Computed values

α-cristobalite SiO2(101) with 4.9 single silanols per nm², etch step (*O)3Si(CH3) + HF(g) + H2O(g) → (*O)2SiF(CH3) + *OH + H2O(g) (HF breaking the Si-O back bond, with H2O as the proton's relay), 1.63 nm² cell / HSE06-D3(BJ)//r²SCAN+rVV10 with a CCSD(T) cluster correction (remark: r2SCAN+rVV10 missed its lab check on barriers) / activation energy Ea with respect to the adsorbed reactant state: 1.61 eV / transition state energy ETS referenced to the free reactants: 0.42 eV / reverse barrier height (from an intermediate state): 0.11 eV